Simulation summary

| compound | space group | system | method | remark | result |
|---|---|---|---|---|---|
| aqueous [Ga(NH3)2(OH)(H2O)3]²⁺ | - | octahedral, singlet | ωB97M-V/SMD//B3LYP-D4 with 12 explicit outer waters | - | total charge on the outer waters from IAO population analysis 0.42 e |
| pseudomorphic Fe/fcc-Co(111) | - | - | PBEsol | the same calculation in r2SCAN+rVV10 missed its lab check on wetting; a layer relaxed to another structure in this method | formation energy per atom of monolayer 1 relative to the unstrained bulk metal (negative = wetting) 0.22 eV; ΔE per atom for adding monolayer 2 from unstrained bulk metal 0.16 eV; formation energy of the first monolayer per unit area, from the bulk metal and the bare substrate 0.67 J m-2; binding energy per atom of the first monolayer relative to free atoms (positive = bound) 5.44 eV; subsurface burial energy of the first monolayer, per atom (negative if burial is favored) -0.05 eV |
| the gas-phase dissociative ionization e⁻ + Ta(NtBu)(NH2) → Ta(NtBu) + NH2⁺ + 2 e⁻ | - | - | r2SCAN-D4//ωB97X-D3(BJ) | not checked against measurements | thermochemical threshold at 0 K 15.24 eV |
| gas-phase dissociation tfac → CH3C(O)CHCCF3 + O | - | parent molecule: the neutral radical of the trifluoroacetylacetonato ligand | r2SCAN-D4//ωB97X-D3(BJ) | not checked against measurements | BDE at 0 K 5.49 eV |
| β-Si3N4 | - | V(Si), charge -1, spin 1/2, about C1 symmetry, nucleus: Si with 4 N at 1.69 to 1.74 Å, 1.69 Å from the atom with the most spin | DD-PBE0 on HSE06 geometries | the isotropic part lacks core polarization | isotropic part of the ²⁹Si hyperfine tensor 24.4 MHz; anisotropic ²⁹Si hyperfine constant b (A∥ = a + 2b) -2.59 MHz |
| aqueous [MoO(O2)2(H2O)2] | - | distorted pentagonal bipyramidal, singlet, ligand bound by 4 O; ligand, in any protonation state: peroxide | ωB97M-V/SMD//B3LYP-D4 with no outer waters | - | orbital energy of the HOMO -9.797 eV; orbital energy of the possibly diffuse LUMO -0.162 eV; solvation free energy (continuum model) -163.7 kJ/mol; dipole moment 12.69 D |
| non-crystalline InGaZnO4 | - | O atom (bonded to 3 In and 1 Zn; 2.73 Å from the defect) at an O vacancy (charge 0; the missing O was bonded to 3 In; nearest metals In at 1.7 Å, In at 1.8 Å, In at 2.1 Å, Zn at 3.1 Å and In at 3.2 Å) | HSE06 on r2SCAN geometries | such values missed their lab check; a learned potential made the glass | NQCC C_Q for ¹⁷O -2.28 MHz |
| perovskite SrTiO3 with 7 Ti replaced by Sn in a supercell of 8 formula units | - | single SQS cell, stress σ = 0, SG P-1, pseudocubic setting with a ≤ b ≤ c | LDA | not checked against measurements | cell parameter a 3.982 angstrom; b 3.988 angstrom; lattice parameter c 3.990 angstrom; formula unit volume Vfu 63.35 Å^3; ⟨B–X–B⟩ angle (B = octahedral cation, X = bridging anion) 157.3 °; largest absolute difference between a cell angle and 90° 0.1 ° |
| atomic O coadsorbed with Cp on Mo(110) (Cp preadsorbed at 1.7 per nm²) | - | supercell area of 1.75 nm² | rev-vdW-DF2 | this method missed its lab check on clean surfaces | formation energy w.r.t. H2O(g) + H2(g) -1.83 eV |
| aqueous reaction of water with the SiGe model cluster SiH3-GeH3 that breaks the Si–Ge bond | - | extra explicit H2O: 3, medium: pure water, mechanism: direct with no adduct | ωB97M-V/C-PCM//B3LYP-D4 | this method missed its lab check | ΔG of the reactant complex vs. separated reactants (25 °C) 31.1 kJ/mol; Gibbs energy of the first transition state relative to the separated reactants (Si-O forms, Si-Ge breaks and 2 H transfers, 25 °C) 116.7 kJ/mol; Gibbs free energy of the intermediate (bond cleaved, new group on the central atom) relative to the separated reactants at 25 °C 104.1 kJ/mol; relative Gibbs energy of the post-reaction complex (25 °C, separated reactants as zero) -40.3 kJ/mol |
| low-cristobalite SiO2 (101) facet terminated by single silanols at 4.9/nm² | - | N atom (in C6H17HfN2O2; bonded to 2 C and Hf; one of 2 alike) of the adsorbed product of the step O-Hf(NEtMe)3* + H2O2 → O-Hf(NEtMe)2(OOH)* + HNEtMe (earlier: Hf(NEtMe)4 binds at O-H and loses NEtMe as HNEtMe), surface concentration Γ = 0.61 nm⁻² | HSE06 ΔSCF on r2SCAN+rVV10 geometries | not checked against measurements; the product may have lower forms | N 1s BE shift with respect to N attached to 2 C and one Hf in gas-phase tetrakis(ethylmethylamino)hafnium 0.07 eV |
| two-atom system of uncharged Rh and Hg in free space | - | collision treated classically, repulsive wall only, lowest state found, as a function of relative translational energy | scalar-relativistic PBE0 | not checked against measurements | momentum transfer cross-section σmt at a collision energy of 100 eV 5.54 Å²; momentum transfer cross-section σmt at a collision energy of 300 eV 3.60 Å²; momentum transfer cross-section σmt at a collision energy of 1000 eV 2.08 Å²; momentum transfer cross-section σmt at a collision energy of 3000 eV 1.18 Å² |
| bixbyite In2O3 | No. 206 | O(i)–Si(In), charge 0, spin 1/2, on the In site with 6 O at a mean 2.19 Å, about C1 symmetry, nucleus: O with 4 In at 2.14 to 2.28 Å, 2.6 Å from the atom with the most spin | HSE06 | this charge is never the stable one | p-projected spin magnetization within the atom's PAW sphere 0.024 electrons |
| amorphous oxide with a metal composition of In:Ga:Zn = 1:2:1 | - | O atom (neighbours Ga at 1.86 Å (which has 5 O), Zn at 1.91 Å (4 O), In at 2.06 Å (5 O); 2.53 Å from the defect) at an O vacancy (charge +2; the missing O was bonded to 1 In and 2 Ga; nearest metals In at 1.8 Å, Ga at 1.9 Å, Ga at 2.2 Å, Ga at 3.5 Å and Zn at 3.7 Å) | r2SCAN | such values missed their lab check; a learned potential made the glass; includes a lasting rearrangement of the glass | NQCC C_Q for ¹⁷O 5.37 MHz; electric field gradient asymmetry parameter 0.50 |
| fcc Al Σ7 (321)[-111] symmetrical tilt boundary containing Ga | - | one solute per 1.19 nm² of boundary area | PBEsol | only its sign in r2SCAN was checked against measurements | change in ideal work of separation per segregant atom, Rice-Wang thermodynamic model, segregant at its most favourable site on either fracture surface (negative if embrittling) -0.23 eV |
| free-standing Hf0.5Zr0.5O2 slab (parent phase: monoclinic P21/c, orientation: (-101), cation layers: 8) | - | Hf/Zr in alternate layers, double-sided adsorption, 2 H2O per side, cell area 35 Å² | r2SCAN+rVV10 | not checked against measurements; sensitive to the arrangement of H; the k-mesh can miss a band edge | average bulk-based EA of the two surfaces 2.33 eV |